DFT results

crystal  space group  system  functional  remark  γ_surf [J m⁻²]
Cd1 Pt3  Cmmm  (001) slab  DFT (r2SCAN)  -  1.4
wurtzite AlAs  P63mc  (10-10) slab  r2SCAN+rVV10  -  0.9
raspite (PbWO4)  P21/c  (100) slab  r2SCAN+rVV10  -  0.4
O2 Rb1 Y1  R-3m  (10-14) slab  r2SCAN+rVV10  -  0.7
Ni7 Zr2  C2/m  (13-1) slab, spin-unpolarized  DFT (r2SCAN)  -  2.5
MnAl3  I4/mmm  (112) surface  DFT (r2SCAN)  -  0.9
Ag3 Cu1 S2  I41/a  (112) slab  DFT (r2SCAN)  perhaps lowered by a distortion  0.4
monoclinic Gd2MoO6  -  (110) slab  r2SCAN+U  -  0.9